DFT results

Q: What does DFT-r2SCAN give for Sn4Ga4Ba3 [Immm]?
A: The ρλ along the worst axis is 78.3 ×10⁻¹⁶ Ω m².